Calculated properties

Calculations on Ga6AlAsSb6 in R3m (-2% biaxial strain in the (0001) plane) with r²SCAN yield a mean density of states in a window of roughly ±0.4 eV centred on E_F of 0.035 states/eV per atom, an energy relative to the unstrained structure of 9.557 meV/atom and a mean in-plane stress σ_∥ (positive = tensile) of -2.754 GPa.